barite-type RbClO₄(210) surface
functional: r2SCAN+rVV10
ionization potential: 7.57 eV

K4BeAs2 in R-3m, (0001) surface
functional: r2SCAN
ionization potential: 2.47 eV